First-principles data

We ran rev-vdW-DF2 on LiEuPSe₄ (space group Ama2) and found that its m_spin(Eu) is 6.74 μB.